First-principles data

PET-OMat-S (machine-learned potential) predicts that As2P5I3 (Cm, #8) (remark: doubtful: it includes the strain energy of another functional's geometry) has a heat of formation of 0.09 eV per atom.
DFT (PBEsol) predicts that LuInGa2O6 (Cm) (remark: doubtful) has a heat of formation of -2.24 eV per atom.